Calculated properties

DFT (r2SCAN) run on BaPdS3 in P63/mmc, hexagonal finished: electron band mass = 0.45 mₑ
DFT-PBEsol run on Fe2Co3Ga in P-3m1, trigonal, +1% (0001) biaxial strain finished: calculated bandgap = 0.00 eV
hybrid DFT (HSE06) run on Mg2TiO4 in Imma, at 8 GPa finished: calculated bandgap = 5.21 eV
DFT (r2SCAN) run on V2Ir3Zn in P4/mmm, tetragonal, at 4.5 GPa finished: cell parameter a = 2.797 Å, cell length c = 10.38 Å, ρ = 15.23 g/cm^3, average nearest-neighbour interatomic distance = 2.594 Å, minimum first-shell coordination distance d_min of Ir = 2.560 Å, distance from Ir to its farthest first-shell neighbor = 2.797 Å
DFT-PBEsol run on MgZnSe2 in R3m, rhombohedral, +2.4% (10-10) biaxial strain, out-of-plane dimension fixed finished: calculated minimum direct band gap = 1.347 eV
DFT-PBEsol run on NiGaSe2 in P-4m2, tetragonal (remark: without LO-TO splitting) finished: highest phonon wavenumber at q = 0 (without LO–TO splitting) = 260 cm⁻¹
DFT-PBEsol run on C6H12N4O8Si in P-1, triclinic (remark: doubtful: it includes the strain energy of another functional's geometry) finished: formation enthalpy = -0.41 eV per atom
SevenNet-0 (machine-learned potential) run on NbNi8 in I4/mmm, tetragonal finished: incompressibility = 208 GPa
DFT (r2SCAN) run on TaNbN2 in P-3m1, trigonal, +1.5% (11-20) biaxial strain, out-of-plane dimension fixed finished: mean density of states in a window of roughly ±0.2 eV centred on EF = 0.252 states/eV per atom, E_strained − E_unstrained = 11.49 meV atom⁻¹, mean in-plane stress σ∥ (positive = tensile) = 11.37 GPa
hybrid DFT (HSE06) run on C in C2/m, monoclinic, +1% strain along the [100] axis, no transverse cell relaxation finished: calculated minimum direct band gap = 6.079 eV, harmonic average of the effective mass of holes over crystal directions = 0.497 mₑ; vs expt.: unstrained C (diamond, Fd-3m): smallest direct gap = 7.3 eV (298 K), hole mass = 1.1 m_e (300 K)
WC run on CuVF6 in R-3, rhombohedral (remark: without LO-TO splitting) finished: highest phonon wavenumber at q = 0 (without LO–TO splitting) = 597 cm⁻¹
DFT (r2SCAN) run on SrPdH6 in R-3m, rhombohedral finished: harmonic average of the effective mass of holes over crystal directions = 0.436 mₑ, median optical excitation energy = 5.290 eV
DFT-PBEsol run on RuGa2Al6 in P-62m finished: single-crystal elastic constant C33 = 130.5 GPa, single-crystal elastic constant C44 = 48.19 GPa, Poisson's ratio (Voigt–Reuss–Hill average) = 0.274, longitudinal sound velocity vl (polycrystalline) = 5.987 km s⁻¹, shear sound speed (polycrystalline) = 3.343 km s⁻¹, θD from elastic constants = 441.3 K
GLLB-SC run on Pb2Zr3O8 in C2/m, monoclinic (remark: doubtful: the k-points may have missed a band edge, or a crossing of bands) finished: calculated bandgap = 5.64 eV
DFT (r2SCAN) run on InGa4PAs4 in R3m, rhombohedral, at 4 GPa finished: calculated bandgap = 0.78 eV
EAM (force field) run on NiPd3Au3Al in C222, orthorhombic (remark: doubtful: it relaxed to a cell whose proportions differ from the given one's by over 8%) finished: shear sound speed (polycrystalline) = 1.719 km s⁻¹, θD from elastic constants = 232.2 K